First-principles data

3R-CuInO2 by DFT-PBEsol (remark: doubtful) => shortest O–neighbor distance in the first coordination shell 1.824 angstrom, maximum first-shell O–neighbour separation r_max 1.824 angstrom
Cd2Zr3O8 (C2/m) by DFT-HSE06 => shortest O–neighbor distance in the first coordination shell 2.048 angstrom, maximum first-shell O–neighbour separation r_max 2.384 angstrom
CrO2Cl2 (P21) by HSE06+D3 => shortest O–neighbor distance in the first coordination shell 1.550 angstrom, maximum first-shell O–neighbour separation r_max 1.551 angstrom
C18H10Br2N2O4 (P21/c) by r2SCAN+D3(BJ) (remark: doubtful: the cell's symmetry or starting geometry may have kept it from a lower structure) => shortest O–neighbor distance in the first coordination shell 1.234 angstrom, maximum first-shell O–neighbour separation r_max 1.255 angstrom
InNbP2O8 (C2/m) by DFT-HSE06 => shortest O–neighbor distance in the first coordination shell 1.474 angstrom, maximum first-shell O–neighbour separation r_max 1.552 angstrom
TiO2(B) (C2/m) by DFT-r2SCAN => shortest O–neighbor distance in the first coordination shell 1.770 angstrom, maximum first-shell O–neighbour separation r_max 2.128 angstrom
Ba2Ru3O8 (C2/m) by DFT-r2SCAN => shortest O–neighbor distance in the first coordination shell 1.952 angstrom, maximum first-shell O–neighbour separation r_max 2.117 angstrom
C4H4O2 (P21) by HSE06+D3 => shortest O–neighbor distance in the first coordination shell 1.008 angstrom, maximum first-shell O–neighbour separation r_max 1.229 angstrom
NiVO4 (P2/c) by DFT-r2SCAN => shortest O–neighbor distance in the first coordination shell 1.780 angstrom, maximum first-shell O–neighbour separation r_max 2.019 angstrom
SeO2 (Pmc21), +1.5% biaxial strain parallel to (100) by HSE06+D3 (remark: doubtful: two programs disagree under rev-vdW-DF2) => shortest O–neighbor distance in the first coordination shell 1.616 angstrom
Hf2ZrO (Cc) by DFT-r2SCAN => shortest O–neighbor distance in the first coordination shell 2.235 angstrom, maximum first-shell O–neighbour separation r_max 2.274 angstrom
GeSnO4 (C2) by DFT-r2SCAN => shortest O–neighbor distance in the first coordination shell 1.737 angstrom, maximum first-shell O–neighbour separation r_max 1.957 angstrom
RbInI4O12 (C2) by DFT-r2SCAN => shortest O–neighbor distance in the first coordination shell 1.787 angstrom, maximum first-shell O–neighbour separation r_max 2.138 angstrom
Ta2MoO8 (Cmm2), +4.5% shear strain between [010] and [001] by DFT-r2SCAN => shortest O–neighbor distance in the first coordination shell 1.715 angstrom, maximum first-shell O–neighbour separation r_max 2.219 angstrom
GeO2 (C2/m) by DFT-HSE06 => shortest O–neighbor distance in the first coordination shell 1.717 angstrom, maximum first-shell O–neighbour separation r_max 1.746 angstrom
Ti3VO8 (C222), -2.25% (100) biaxial strain, out-of-plane dimension fixed by DFT-r2SCAN (remark: doubtful: the cells may be in different spin or electronic states, so their differences needn't come from the stated change) => shortest O–neighbor distance in the first coordination shell 1.887 angstrom